| crystal | case | theory | remark | result |
|---|---|---|---|---|
| amorphous MoO3 with 4.1 × 10¹⁴ OH/cm² (model of Mo native oxide) | reaction O-H* + Ru(tmm)(CO)3 → O-Ru(CO)3(tmm·H)* (Ru(tmm)(CO)3 = tricarbonyl(trimethylenemethane)ruthenium) at a full inhibitor layer of aniline (bound by aniline + OH* → C6H6N* + H2O; 2.7 per nm²), less one molecule per cell,, 1.46 nm² cell, gas at 10 Pa | transition-state theory on r2SCAN+rVV10 | not checked against measurements; a structure isn't fully relaxed; from a constrained structure, not a true saddle; one patch of a glass that a learned potential made; the product can fall back, so it assumes a further step that takes 1 s; with estimated vibrations | log10 of the net rate per site in s⁻¹, ignoring competing reactions (150 °C) -7.5; log10 of the net rate per site in s⁻¹, ignoring competing reactions (250 °C) -8.6; log10 of the net rate per site in s⁻¹, ignoring competing reactions (350 °C) -9.4 |
| bare Ru(0001) surface | reaction CH3S* + H2O → MeSH + OH* at a full inhibitor layer of methanethiol (bound by MeSH → CH3S* + ½ H2; 6.3 per nm²), 1.57 nm² cell | optB88-vdW//r2SCAN+rVV10 | r2SCAN+rVV10 missed its lab check on layers' densities and losses | reaction energy (from the separated reactants to the adsorbed products) 0.57 eV; reaction energy (from the separated reactants to the separated products) 1.61 eV; reaction energy (from the separated reactants to the separated products, with the surface annealed) 1.32 eV; desorption energy of the gaseous product 1.04 eV |
| bare W(110) surface | TaCl5 adsorbed on a full inhibitor layer of aniline (bound by aniline → C6H6N* + ½ H2; 2.7 per nm²), 1.48 nm² cell | transition-state theory on rev-vdW-DF2//r2SCAN+rVV10 | not checked against measurements; with estimated vibrations | Arrhenius activation energy of molecular desorption (400 °C) 0.91 eV; log10 of the rate constant of molecular desorption in s⁻¹ (250 °C) 9.0; log10 of the rate constant of molecular desorption in s⁻¹ (400 °C) 11.0; log10 of the rate constant of molecular desorption in s⁻¹ (550 °C) 12.2 |
| a-HfO2 (6.7 OH/nm²) | reaction C6H15OSi* + H2O → C6H16OSi + OH* at a full inhibitor layer of butyl(dimethylamino)dimethylsilane (bound by SiMe2(nBu)(NMe2) + H* → SiC6H15* + C2H7N; 2.5 per nm²), 1.19 nm² cell, gas at 10 Pa | transition-state theory on r2SCAN+rVV10 | this method missed its lab check on layers' densities and losses; crowded by its periodic images; one patch of a glass that a learned potential made | Arrhenius activation energy of the reaction from the adsorbed state (250 °C) 0.65 eV; log10 of the prefactor of the reaction from the adsorbed state in s⁻¹ (250 °C) 13.1; log10 of the rate constant of the reaction from the adsorbed state in s⁻¹ (250 °C) 6.9; log10 of the reaction probability per collision (250 °C) -3.2 |